First-principles data

At the r2SCAN+rVV10 level, P-3m1 Ta2C(01-11) on C2/m Y2Si2O7(110) (remark: this method failed a lab check: work of separation) shows a work of separation (WoS) of 1.52 J m⁻².